compound  system  method  remark  result
ZnEt2 adsorbed on fluorinated wurtzite ZnO(0001), with 5.6 bridging F per nm²  intact molecule, surface coverage 0.92 nm^-2  r2SCAN+rVV10  not checked against measurements; the slab has an unscreened polarization field; a bond of the surface opens  adsorption energy E_ads (negative = exothermic) -1.78 eV
Al(N(CH3)2)3 adsorbed on Al/Cu-terminated θ-CuAl2(101)  -  r2SCAN+rVV10//rev-vdW-DF2  the same calculation in rev-vdW-DF2 missed its lab check  E_ads (negative if bound) -2.70 eV; E_form using solid Al and CH4, NH3 and H2 gases as references 3.02 eV
CF3CHO adsorbed on Ir(111) precovered with 2.9 I per nm²  1.03 nm² cell  optB88-vdW//rev-vdW-DF2  the same calculation in rev-vdW-DF2 missed its lab check on clean surfaces  E_ads (negative if bound) -1.26 eV; adsorption energy penalty vs. the clean surface (positive = weaker binding) -0.11 eV
AlCl3 adsorbed on the Al/Co-terminated (110) surface of CoAl precovered with Al at 14.3 nm⁻²  0.91 nm² cell  r2SCAN+rVV10//rev-vdW-DF2  the same calculation in rev-vdW-DF2 missed its lab check on clean surfaces; the slab's lower magnetic state isn't used  E_ads (negative if bound) -2.36 eV
Al-terminated Ni2Al3(10-11) slab carrying adsorbed Al(N(CH3)2)Cl2  -  RPBE//rev-vdW-DF2  the same calculation in rev-vdW-DF2 missed its lab check  E_ads (negative if bound) -1.78 eV; formation energy relative to Al(s), CH4(g), NH3(g), HCl(g) and H2(g) -1.76 eV
SiH3N(CH3)2 adsorbed on Si-terminated Mo3Si(110) precovered with 16.3 O per nm²  1.35 nm² cell  rev-vdW-DF2  this method missed its lab check on clean surfaces; the surface itself rearranges; the layer rearranges into a lower form than its reference; it may split as it lands; the search may have missed a lower arrangement of the layer; may include a further rebuilding of the surface  E_ads (negative if bound) -2.22 eV
Si3H8 on the Si-terminated tetragonal WSi2(112) surface at an initial F coverage of 14.5 atoms/nm²  simulation cell of 1.24 nm² in the surface plane  rev-vdW-DF2  this method missed its lab check on clean surfaces; the surface itself rearranges; the layer rearranges into a lower form than its reference; the layer has a lower arrangement that the search missed; may include a further rebuilding of the surface  E_ads (negative if bound) -0.38 eV; adsorption energy penalty vs. the clean surface (positive = weaker binding) 0.17 eV
C2H4 adsorbed on Ge(100)-(2×1), with one Cl on each dimer atom  coverage 0.78 per nm², intact  rev-vdW-DF2//r2SCAN+rVV10  not checked against measurements; at best metastable, as a reacted form is lower in r2SCAN+rVV10  adsorption energy E_ads (negative = exothermic) -0.14 eV
Ti(OiPr)4 adsorbed on a free monolayer of WS2  intact molecule, surface coverage 0.72 nm^-2  HSE06-D3//r2SCAN+rVV10  not checked against measurements  adsorption energy E_ads (negative = exothermic) -1.48 eV
EtOH adsorbed on bare 4H-SiC(11-20)  intact molecule, surface coverage 0.93 nm^-2  rev-vdW-DF2//r2SCAN+rVV10  the same calculation in r2SCAN+rVV10 missed its lab check; at best metastable, as a reacted form is lower in r2SCAN+rVV10  adsorption energy E_ads (negative = exothermic) -1.69 eV
Mo((CH3)3CN)2(N(CH3)2)2 adsorbed on Mo(321) precovered with 1.8 (CH3)3CN per nm²  simulation cell of 1.67 nm² in the surface plane  optB88-vdW//rev-vdW-DF2  the same calculation in rev-vdW-DF2 missed its lab check on clean surfaces; it may split as it lands  E_ads (negative if bound) -3.93 eV
N2H4 adsorbed on Rh(111) precovered with 1.9 (Cp) per nm²  1.57 nm² cell  RPBE//rev-vdW-DF2  the same calculation in rev-vdW-DF2 missed its lab check on clean surfaces  E_ads (negative if bound) -0.39 eV